Simulation summary

Crystal  Symmetry  Functional  Remark  ΔE_mix vs. I4/mcm CaTiO3 and I4/mcm SrTiO3 [meV atom⁻¹]
tetragonal SrCaTi2O6  I-42m  rigid-ion Morse (force field)  doubtful: the cell and its end members may not have kept one structure  12.34